Simulation summary

Cd<sub>3</sub>Zn<sub>5</sub>Se<sub>4</sub>Te<sub>4</sub> (R3m, no. 160), -1.5% uniaxial strain along [0001] by r2SCAN => lattice constant a 4.294 Å, lattice constant c 83.42 Å, density 5.575 g/cm³, mean distance to the nearest neighbour 2.566 Å, shortest distance from Te to its first shell of neighbours 2.611 Å, longest distance from Te to its first shell of neighbours 2.806 Å
Co3Pd2 (P-3m1) by LDA => density of states within about 0.2 eV of the Fermi level 2.768 states/eV per atom, largest spin moment on one atom 0.000 μB
AuNaS (Cmcm), on the lattice of AuCuS by HSE06 => calculated band gap 2.35 eV
ZnSeO<sub>4</sub> (zinc selenate) (I4<sub>1</sub>/a, no. 88), +1.5% uniaxial strain along [100] by r²SCAN+D3(BJ) => onset of strong absorption (10 per μm) 4.365 eV, reflectance at 589 nm 11.32 %, refractive index at 589 nm 2.014, extinction coefficient at 589 nm 0.000, refractive index at 193 nm 2.018, extinction coefficient at 193 nm 0.547
Fe<sub>14</sub>CoCd (Cmmm, no. 65), +2.4% biaxial strain in the (001) plane, other dimensions held by r2SCAN => mean distance to the nearest neighbour 2.482 Å, shortest distance from Fe to its first shell of neighbours 2.409 Å, longest distance from Fe to its first shell of neighbours 3.161 Å
Ag<sub>4</sub>SiGeS<sub>6</sub> (Cm, no. 8) by HSE06 => calculated band gap 1.95 eV
CuSbSe (Pmn2<sub>1</sub>, no. 31) by MACE-MPA-0 (machine-learned potential) (remark: without LO-TO splitting) => highest zone-center phonon frequency 175 cm-1
CoAg (R-3m), +1.6% biaxial strain in the (0001) plane, other dimensions held by PBEsol => net magnetic moment 0.86 μB/atom
Y2LuHf3Ir6 (Immm) by r2SCAN => density 15.41 g/cm³, mean distance to the nearest neighbour 2.857 Å, lattice constant a 4.587 Å, lattice constant b 6.968 Å, lattice constant c 13.77 Å, mean distance from the Lu site to its 8 nearest neighbours 2.854 Å
NiVO<sub>4</sub> (C2/m, no. 12), +1.5% uniaxial strain along [010] by r2SCAN => longest distance from V to its first shell of neighbours 1.699 Å, mean transverse strain -0.544 %
RbYO<sub>2</sub> (R-3m, no. 166), +1.12% shear strain between [11-20] and [1-100] by HSE06@PBE => calculated band gap 5.31 eV
In3Al2B3P8 (P222) by MS-B86bl => volume 18.7 Å³/atom
Pt<sub>4</sub>NiHg (P4/mmm, no. 123) by LDA (remark: doubtful: differences from other cells or methods may come from unequal k-meshes, smearings or other settings) => magnetocrystalline anisotropy (positive for an easy axis) -0.059 meV/atom, magnetocrystalline anisotropy per volume (positive for an easy axis) -0.648 MJ/m³
Mg3Y3RhAgZn (P-6) by LAK (remark: doubtful: it includes the strain energy of another functional's geometry) => formation energy -0.39 eV/atom
BaSrPb (P4/nmm, no. 129) by HSE06 => elastic Debye temperature 144.1 K
Ag<sub>2</sub>CuAl (P4/mmm, no. 123) by r2SCAN => bulk modulus 121 GPa